{"compound": "Li2AlBS4", "space_group": "I-4", "method": "WC", "remark": "without LO-TO splitting", "ω_max(Γ) [cm^-1]": 648}
{"compound": "trigonal ordered GaTe₀.₇₅Se₀.₂₅", "space_group": "P3m1", "system": "at 6 GPa", "method": "PET-OMat-S+D3(BJ) (machine-learned potential)", "remark": "without LO-TO splitting", "ω_max(Γ) [cm^-1]": 315}
{"compound": "Ga2Al2N3Sb", "space_group": "Cmm2", "method": "DFT (r2SCAN)", "remark": "without LO-TO splitting", "ω_max(Γ) [cm^-1]": 552}
{"compound": "cubic RhMnTiGe", "space_group": "F-43m", "system": "biaxially strained by +0.8% in the (001) plane", "method": "hybrid DFT (HSE06)", "remark": "without LO-TO splitting", "ω_max(Γ) [cm^-1]": 286}